| Crystal | Space group | Theory | Modulus of rigidity [GPa] | E [GPa] |
|---|---|---|---|---|
| orthorhombic NdNiGe₂ | Cmcm, No. 63 | r2SCAN meta-GGA | 55 | 140 |
| cubic ZnMn₂S₄ | Fd3̄m, No. 227 | r2SCAN meta-GGA | 17 | 47 |
| langasite-type Ba₃Ga₃NbSi₂O₁₄ | - | r2SCAN meta-GGA | 48 | 124 |
| orthorhombic BaCl₂ | Pnma, No. 62 | r2SCAN meta-GGA | 13 | 34 |
| rhombohedral CaMgTe₂ | R3̄m, No. 166 | r2SCAN meta-GGA | 27 | 68 |
| rhombohedral Mn₃Fe₂₆ | R3m, No. 160 | r2SCAN meta-GGA | 49 | 133 |
| BeGeAs2 | I-42d | r2SCAN+rVV10 | 59 | 141 |
| rhombohedral Ca₂Al₃Si | R3̄m, No. 166 | r2SCAN meta-GGA | 50 | 119 |